PBEsol Born charges predicts that the cell's unreacted Si-H bonds (9, held in place) around the step Si-H* + SiMe3(NMe2) → Si-SiMe3* + HNMe2 on Si(110) with each topmost Si atom capped by a single H (1.3 nm² surface cell) (remark: not checked against measurements; rough, from few k-points) has a combined infrared band strength of their stretches prior to the step, for polarisation normal to the surface of 71 km/mol.
PBEsol Born charges predicts that the cell's unreacted O-H bonds (3, held in place) around the step O-H* + HfCl4 → O-HfCl3* + HCl on alpha-cristobalite SiO2 (101) surface carrying 4.9 × 10¹⁴ single silanols/cm² (1.6 nm² surface cell) (remark: not checked against measurements; the product may have lower forms; rough, from few k-points) has a total infrared stretching intensity after the reaction step, polarised perpendicular to the surface of 29 km/mol.